Q: What does r²SCAN+rVV10 give for lanthanum tin antimonide (LaSn2Sb2) in Cmcm, #63?
A: The DOS at EF with SOC is 0.32 per eV per atom.